Computed values

An O atom (bonded to 2 In, 1 Ga and 1 Zn; 2.31 Å from the defect) at interstitial H (charge +1; as a hydroxyl; nearest metals Zn at 2.4 Å, Ga at 2.5 Å, In at 2.8 Å, In at 2.9 Å and Zn at 2.9 Å) in InGaZnO4 in the amorphous phase was studied in HSE06 on r2SCAN geometries (remark: such values missed their lab check; a learned potential made the glass; includes a lasting rearrangement of the glass), where its ¹⁷O quadrupole coupling C_Q (eQV_zz/h) equals -3.57 MHz.